formula & case & functional & remark & absolute Γ-point VBM position (referenced to the vacuum above) [eV] & fraction of the VBM probability density in layer 1 from the bottom [%] & fraction of the VBM probability density in layer 2 from the bottom [%] & conduction band minimum at Γ relative to the top vacuum level [eV] & projected weight of the lowest-energy conduction band state on layer 1 from the bottom [%] & projected weight of the lowest-energy conduction band state on layer 2 from the bottom [%] \\
\hline
a bilayer of α-In2Se3 (fourfold side down) on α-In2Se3 (fourfold side up) in AcBbA BcCaB stacking & under a vertical pressure of 1 GPa, sites lettered from the bottom, anions in capitals & rev-vdW-DF2 with spin-orbit coupling & not checked against measurements; a layer's own planes slip at some shifts, so it may keep its form only by symmetry & -6.452 & 1 & 99 & -6.020 & 47 & 53 \\